DFT results

Within PET-OMat-S (machine-learned potential), the tantalum niobium telluride TaNbTe8 (space group P422) is found to have a transverse speed of sound in a polycrystal of 1.284 km/s and an elastic Debye temperature of 137.6 K. the barium strontium silicide Ba3SrSi8 (space group R32) was studied in r2SCAN+rVV10, where its transverse speed of sound in a polycrystal equals 3.112 km/s and its elastic Debye temperature equals 352.6 K. Fe4TeS7 (space group R3) was studied in PET-OMat-S (machine-learned potential), where its transverse speed of sound in a polycrystal equals 4.576 km/s and its elastic Debye temperature equals 622.4 K. In2SeS (space group Pmn2_1) was studied in PBE, where its transverse speed of sound in a polycrystal equals 1.685 km/s and its elastic Debye temperature equals 183.7 K. Sn3SiGe4 (space group P-43m) was studied in r2SCAN, where its transverse speed of sound in a polycrystal equals 2.791 km/s and its elastic Debye temperature equals 307.7 K. Within PET-OMat-S (machine-learned potential), Co2PdPt3Ni2 intermetallic (space group Amm2) is found to have a transverse speed of sound in a polycrystal of 2.493 km/s and an elastic Debye temperature of 348.9 K. Within MACE-MPA-0 (machine-learned potential), SiGe3C2O2S2 (space group P1) is found to have a transverse speed of sound in a polycrystal of 2.982 km/s and an elastic Debye temperature of 379.3 K. Within PET-OMAD-S (machine-learned potential), Al4PAs3 (space group Pmm2) is found to have a transverse speed of sound in a polycrystal of 3.310 km/s and an elastic Debye temperature of 390.3 K. WMoTa4C2N4 (space group Cm) was studied in PET-MAD-S 1.6 (machine-learned potential), where its transverse speed of sound in a polycrystal equals 3.348 km/s and its elastic Debye temperature equals 493.9 K. MgZn2Si2GeP6 (space group Cm) was studied in SevenNet-l3i5 (machine-learned potential), where its transverse speed of sound in a polycrystal equals 2.610 km/s and its elastic Debye temperature equals 317.1 K. the magnesium zinc oxide Mg4ZnO5 (space group C2/m) was studied in PBEsol, where its transverse speed of sound in a polycrystal equals 5.119 km/s and its elastic Debye temperature equals 799.0 K. Within PBE, the potassium sodium telluride K3NaTe2 (space group P-4m2) is found to have a transverse speed of sound in a polycrystal of 1.548 km/s and an elastic Debye temperature of 147.4 K. Within PET-OMat-S (machine-learned potential), Sr2CaAsBr3 (space group P4/mmm) is found to have a transverse speed of sound in a polycrystal of 2.324 km/s and an elastic Debye temperature of 237.0 K. SnGeSi2O8 (space group P-1) was studied in MACE-MPA-0 (machine-learned potential), where its transverse speed of sound in a polycrystal equals 5.158 km/s and its elastic Debye temperature equals 804.3 K. InAl3As3Sb (space group Cm) was studied in MACE-MPA-0 (machine-learned potential), where its transverse speed of sound in a polycrystal equals 2.536 km/s and its elastic Debye temperature equals 284.1 K. Within PET-OMat-S (machine-learned potential), Zn4Hg5S3Te6 (space group P1) is found to have a transverse speed of sound in a polycrystal of 1.600 km/s and an elastic Debye temperature of 171.4 K. Within MACE-MPA-0 (machine-learned potential), CoIrGa6 intermetallic (space group Pmn2_1) is found to have a transverse speed of sound in a polycrystal of 2.472 km/s and an elastic Debye temperature of 320.8 K. Within PBEsol, the cadmium aluminum gallium sulfide CdAlGaS4 (space group I-4) is found to have a transverse speed of sound in a polycrystal of 2.507 km/s and an elastic Debye temperature of 296.0 K. In4SbAs3 (space group P-43m) was studied in PET-OMat-S (machine-learned potential), where its transverse speed of sound in a polycrystal equals 2.078 km/s and its elastic Debye temperature equals 218.6 K. Nb2VC3 (space group Immm) was studied in PET-MAD-S 1.6 (machine-learned potential), where its transverse speed of sound in a polycrystal equals 4.707 km/s and its elastic Debye temperature equals 707.9 K. Ni2Fe6As3P (space group Pm) was studied in MACE-MPA-0 (machine-learned potential), where its transverse speed of sound in a polycrystal equals 2.295 km/s and its elastic Debye temperature equals 333.8 K. Within PET-MAD-S 1.6 (machine-learned potential), VHfTi2Ge4Si4 (space group C222) is found to have a transverse speed of sound in a polycrystal of 3.779 km/s and an elastic Debye temperature of 504.1 K. Bi4O4IBr3 (space group Pm) was studied in PBEsol, where its transverse speed of sound in a polycrystal equals 1.568 km/s and its elastic Debye temperature equals 184.4 K. Sr4Al3InSn4 intermetallic (space group P3m1) was studied in PET-MAD-S 1.6 (machine-learned potential), where its transverse speed of sound in a polycrystal equals 2.325 km/s and its elastic Debye temperature equals 247.8 K.